DFT results

Q: What does HSE06+D3(BJ) give for a 2D form of WMo2S5Te [Cm] (2L) (remark: doubtful)?
A: The ionization energy is 4.7 eV.

Q: What does optB86b-vdW give for Cd4GaP7 [P1] (near configuration)?
A: The theoretical largest gap near EF is 0.495 eV and the theoretical HOMO-LUMO gap is 0.495 eV.

Task: estimate the r²SCAN result for an iodine atom occupying a tellurium lattice site (next to 2 In, 1 La and 3 Sr) in Sr2LaInTe4 [P2/m] (1-in-16 replacement) (remark: doubtful).
Answer: total magnetization of the cell 0.155 Bohr magnetons and maximum local spin moment 0.025 Bohr magnetons

Q: What does HSE06 give for a gold atom occupying an iridium lattice site in Y2IrSi [C2] (1-in-7 replacement)?
A: The density of states N(E) averaged over approximately EF ± 0.4 eV is 0.579 states/eV per atom.

Q: What does HISS give for LiRuO3 [C2/m]?
A: The density of states N(E) averaged over approximately EF ± 0.4 eV is 0.226 states/eV per atom.

Task: estimate the PBEsol result for the (001) surface of Nb5Ru6Pt [Immm] (12.7 Å thin film).
Answer: density of states N(E) averaged over approximately EF ± 0.2 eV 0.752 states/eV per atom

Task: estimate the r2SCAN+rVV10 result for a lithium atom occupying a silver lattice site in Nb6PtAg [Pm-3] (1-in-4 replacement).
Answer: ΔE_sub 0.6 eV

Task: estimate the PBEsol result for In2Al4P3As3 [P3m1].
Answer: theoretical largest gap near EF 0.907 eV and theoretical HOMO-LUMO gap 0.907 eV

Q: What does r2SCAN+SOC give for the (11-20) surface of Ta2NbWC2 [P3m1] (9.3 Å thin film)?
A: The work function is 3.7 eV.

Task: estimate the PBEsol result for Sc2Pt7RhIn6 [Pm] (remark: doubtful: the cells may differ in a second way, such as a distortion that only some of them made, so their differences needn't come from the stated change).
Answer: density of states N(E) averaged over approximately EF ± 0.4 eV 0.425 states/eV per atom

Task: estimate the HSE06 result for In2Ga5As2Sb5 [P1].
Answer: theoretical largest gap near EF 0.301 eV and theoretical HOMO-LUMO gap 0.301 eV

Task: estimate the TM result for the (010) surface of GaAl4P4As [Cm] (7.8 Å film).
Answer: ionization energy 5.7 eV

Task: estimate the HSEsol result for a phosphorus atom occupying a tin lattice site in strontium orthostannate (Sr2SnO4) [P4_2/ncm] (1-in-4 replacement) (remark: doubtful).
Answer: total magnetization of the cell 0.500 Bohr magnetons and maximum local spin moment 0.109 Bohr magnetons

Task: estimate the mTASK result for a neutral phosphorus monovacancy (next to 1 Nb, 4 P and 4 Ta) in ordered Ta0.5Nb0.5SiP [P4mm] (simulation box of 24 atoms).
Answer: density of states N(E) averaged over approximately EF ± 0.4 eV 0.210 states/eV per atom

Task: estimate the PBEsol result for the (100) surface of TaRh [Pmma] (13.6 Å thin film).
Answer: density of states N(E) averaged over approximately EF ± 0.2 eV 0.657 states/eV per atom

Q: What does PBEsol give for a bismuth atom occupying a tin lattice site in RhSn2 [I4/mcm] (1-in-16 replacement)?
A: The density of states N(E) averaged over approximately EF ± 0.4 eV is 0.391 states/eV per atom.

Task: estimate the PET-MAD-S 1.6 (machine-learned potential) result for Pd2Au8Ag [C2/m] (remark: without LO-TO splitting).
Answer: highest phonon wavenumber at q = 0 (without LO–TO splitting) 149 1/cm

Task: estimate the r2SCAN+D3(BJ)-ATM result for the (11-20) surface of ThCd2 [P6/mmm] (5.0 Å thin film) (remark: doubtful).
Answer: density of states N(E) averaged over approximately EF ± 0.2 eV 1.065 states/eV per atom

Task: estimate the HSE06 result for a chlorine atom occupying a sulfur lattice site (site 5 of 8) in ordered Hg0.25Zn0.75S [Pm] (1-in-16 replacement).
Answer: theoretical largest gap near EF 1.790 eV and theoretical HOMO-LUMO gap 0.000 eV

Task: estimate the PBEsol result for a neutral selenium monovacancy in Y4SiSeS2 [P2/m] (32-atom supercell, referenced to the pure elements).
Answer: formation energy 4.1 eV

Task: estimate the LDA result for Zr6MnInBi [P-6] (remark: doubtful: it includes the strain energy of another functional's geometry).
Answer: ΔH_mix relative to Zr6MnIn2 (P-62m) and Zr6MnBi2 (P-62m) 2.464 meV atom⁻¹

Task: estimate the r²SCAN result for neutral interstitial hydrogen in La2Sc2In2O [I4/mmm] (simulation box of 35 atoms).
Answer: density of states N(E) averaged over approximately EF ± 0.4 eV 0.450 states/eV per atom

Task: estimate the HSE06 result for a neutral tin monovacancy (site 5 of 5) in Sn5Ge3Si4 [P3m1] (36-atom supercell, referenced to the pure elements) (remark: doubtful: it includes the strain energy of another functional's geometry).
Answer: formation energy 0.6 eV

Q: What does mBEEF give for a neutral copper-on-iron antisite in Ti2FePt2CuAl2 [P-4m2] (32-atom supercell, referenced to the pure elements) (remark: doubtful: it includes the strain energy of another functional's geometry)?
A: The formation energy is 0.2 eV.

Task: estimate the PBEsol result for a neutral Ga vacancy (site 6 of 6) in InGa6P7 [R3m] (42-atom cell) (remark: doubtful: the moment doesn't fit the electron count, so bands are partly filled on this k-mesh).
Answer: total magnetization of the cell 0.763 Bohr magnetons and maximum local spin moment 0.137 Bohr magnetons

Task: estimate the HSE06 result for ordered Zr2PtPdAl1.5Ga0.5 [Imm2] (remark: doubtful: it includes the strain energy of another functional's geometry).
Answer: enthalpy of formation -1.0 eV atom⁻¹

Task: estimate the PBEsol result for a lead atom occupying a germanium lattice site in LaRh6Ge3As [P-6m2] (1-in-9 replacement).
Answer: ΔE_sub 2.0 eV

Task: estimate the LDA result for the (11-20) surface of IrCo2Ni [P-6m2] (6.5 Å thin film).
Answer: theoretical band gap 0.0 eV

Q: What does PBEsol+D3(BJ) give for the (100) surface of ordered Mg0.4Cd0.6S0.2Te0.8 [Imm2] (9.0 Å thin film) (remark: doubtful: it includes the strain energy of another functional's geometry)?
A: The surface energy per unit area is 0.5 J/m2.

Q: What does PET-OMat-S (machine-learned potential) give for Ti2NbSb [P4/mmm]?
A: The C44 is 55.40 GPa, the νH is 0.306, the longitudinal sound speed in the polycrystalline material is 5.303 km/s, the polycrystalline shear wave velocity is 2.806 km/s and the Debye temperature derived from elastic moduli is 354.4 K.

Task: estimate the HISS result for the (110) surface of strontium stannate (SrSnO3) [Cmcm] (12.2 Å thin film).
Answer: electron affinity χ 2.0 eV

Task: estimate the r2SCAN+rVV10 result for a tellurium atom occupying a chlorine lattice site (next to 6 Cs) in Cs3Ag2Cl3Br2 [Fmmm] (1-in-9 replacement).
Answer: total magnetization of the cell 1 Bohr magnetons and maximum local spin moment 0.780 Bohr magnetons